DFT results

Zn₂SSe in P6₃mc, hexagonal, +1% biaxial strain in the (0001) plane by PET-OMat-S (machine-learned potential) => lowest zone-centre optic mode frequency (negative when imaginary) 46.37 cm^-1
YLuCl₆, 2D slab, +0.75% biaxial strain in its plane by r²SCAN => lowest zone-centre optic mode frequency (negative when imaginary) 58.33 cm^-1
L12 Ni3Ge in Pm-3m, at 6 GPa by PBEsol => lowest zone-centre optic mode frequency (negative when imaginary) 183.2 cm^-1
NaMgGa8 in C2/m by PET-MAD-S 1.6 (machine-learned potential) => lowest zone-centre optic mode frequency (negative when imaginary) 34.44 cm^-1
TiTaRu2 in P4/mmm, at 4 GPa by r²SCAN => lowest zone-centre optic mode frequency (negative when imaginary) 136.1 cm^-1
spinel CdAl₂S₄ by PBE => lowest zone-centre optic mode frequency (negative when imaginary) 95.74 cm^-1, orientationally averaged electronic relative permittivity εr,∞ 6.363, polarization-averaged long-wavelength refractive index 2.522, birefringence (ne − no) 0.000
hexagonal diamond Si in P6₃/mmc, hexagonal by r²SCAN => lowest zone-centre optic mode frequency (negative when imaginary) 111.0 cm^-1
MnFe₂Co₂Ni₇ in Pmmm, orthorhombic by MEAM (force field) => lowest zone-centre optic mode frequency (negative when imaginary) 101.1 cm^-1